Within r2SCAN+rVV10 shifted to the HSE06 gap, CsIn7S9 (cesium indium sulfide) (Pmmn) is found to have a refractive index n_a at 589 nm of 2.59, a real part of the refractive index for E ∥ b at 589 nm of 2.58 and a c-axis refractive index at 589 nm of 2.84. Within r2SCAN shifted to the HSE06 gap, GdLuV2O8 (gadolinium lutetium vanadium oxide) (I-4m2) is found to have a real part of the refractive index at 589 nm with the electric field perpendicular to c of 2.06 and a c-axis refractive index at 589 nm of 2.23. Within r2SCAN+U shifted to the HSE06 gap, F6Mn4O (P63mc) is found to have a real part of the refractive index at 589 nm with the electric field perpendicular to c of 1.65 and a c-axis refractive index at 589 nm of 1.67. Bi3Cl7Se (P3m1) was studied in r2SCAN+rVV10 shifted to the HSE06 gap, where its real part of the refractive index at 589 nm with the electric field perpendicular to c equals 2.39 and its c-axis refractive index at 589 nm equals 2.28. C10H9NO (P21) was studied in r2SCAN+rVV10 shifted to the HSE06 gap, where its refractive index n_a at 589 nm equals 1.63, its real part of the refractive index for E ∥ b at 589 nm equals 1.85 and its refractive index at 589 nm normal to the ab plane equals 1.94. C5H8N2O2 (Pnma) was studied in r2SCAN+rVV10 shifted to the HSE06 gap, where its refractive index n_a at 589 nm equals 1.84, its real part of the refractive index for E ∥ b at 589 nm equals 1.50 and its c-axis refractive index at 589 nm equals 1.91. Within r2SCAN+U shifted to the HSE06 gap, Nd2NiO4 (Cmce) is found to have a refractive index n_a at 589 nm of 2.11, a real part of the refractive index for E ∥ b at 589 nm of 2.21 and a c-axis refractive index at 589 nm of 2.16. Within r2SCAN+U shifted to the HSE06 gap, Co4B2S6O25 (P-1) is found to have a n(589 nm) at 20° from the b axis of 1.66, a principal index of refraction at λ = 589 nm with vibration direction 50° from c of 1.67 and a refractive index n_a at 589 nm of 1.70.